SOGGA run on Sr2CoOsO6 (I4/m), (100) surface, 11.0 Å film (remark: doubtful) finished: magnetic moment = 0.05 μB/atom
DFT-PBEsol run on SrCa5S6 (C2/m), P substitutional on S (PS) (site 2 of 2), 1/24 substitution (remark: doubtful: two programs disagree under PBEsol) finished: largest spin moment on one atom = 0.505 μB
PET-OMAD-S (machine-learned potential) run on HfPd8Al2 (Immm), neutral Hf interstitial, 33-atom cell, from the pure elements finished: formation energy = -1.64 eV
PBEsol+DMFT run on Co2NiCu (P3m1), (11-20) surface plane, 3.7 Å thick finished: largest lasting moment of a d shell in the paramagnet = 1.584 μB, largest instantaneous moment of a d shell = 1.858 μB, mass enhancement of the quasiparticles = 4.092
DFT-r2SCAN run on TlGeI3 (Pnma), (010) surface plane, 8.6 Å thick finished: electron affinity = 3.25 eV
HSE06+D3(BJ) run on Ga8Se3S5 (P1), neutral Ga vacancy (VGa) (site 1 of 8), 32-atom host supercell (remark: doubtful) finished: net spin moment of the cell = 1 μB
r2SCAN+rVV10 run on MnFe2Ni (P3m1), (11-20) surface plane, 4.9 Å thick finished: magnetic moment = 2.67 μB/atom
r2SCAN+rVV10 run on akimotoite (magnesium metasilicate), Pt substitutional on Mg (PtMg), 1/8 substitution finished: net spin moment of the cell = 2 μB, largest spin moment on one atom = 1.271 μB
rVV10 run on WMo2VTe8 (P-6m2) finished: largest spin moment on one atom = 1.029 μB
HSEsol run on AgCoCl3, neutral Cl vacancy (VCl) (site 1 of 3) in a sheet, 20-atom host supercell (remark: not the ground state; doubtful) finished: electron affinity = 4.16 eV
DFT-PBEsol run on Mn2B (I4/mcm), (101) surface, 6.3 Å film (remark: doubtful) finished: density of states within about 0.2 eV of the Fermi level = 1.286 states/eV per atom
DFT-r2SCAN run on YSc2N3 (Cmcm), Si substituting for N (next to 2 Sc and 3 Y), 1 in 18 finished: net spin moment of the cell = 1 μB, largest spin moment on one atom = 0.346 μB